Calculated properties

crystal, symmetry, case, functional, result
O6 Sn1 Ti2, C222, -, r2SCAN, calculated smallest direct gap 4.072 eV
B1 Co1, Pnma, "+2% [100] uniaxial strain, lateral dimensions fixed", PBEsol, "uniaxial stress, positive in tension 8.367 GPa"
ordered Ga0.5In0.5As, C2/m, -, PBE, formation energy -0.02 eV/atom
Se4 V1 W1, P-6m2, lattice fixed to that of WMoSe4, PBEsol, net magnetic moment 0.14 μB/atom